DFT results

[rev-vdW-DF2] hexagonal boron antimonide [P63/mmc, hexagonal], at 3 GPa: lattice parameter a = 3.711 Å, c-axis lattice parameter = 6.936 Å, mass density = 5.323 g cm⁻³, mean nearest-neighbour distance = 2.142 Å, ⟨d_NN⟩ (Sb site, 3-fold coordination) = 2.142 Å
[LDA (VWN)] hexagonal TiCo6Ge4Si2 [P-6m2, hexagonal]: calculated E_g = 0.00 eV
[DFT-PBE] hexagonal Pt2Ga [P-62m, hexagonal] (remark: doubtful: it includes the strain energy of another functional's geometry): formation energy from the elements = -0.46 eV per atom
[GW (G₀W₀@PBE)] cubic strontium fluoride [Fm-3m, cubic]: calculated smallest direct gap = 10.05 eV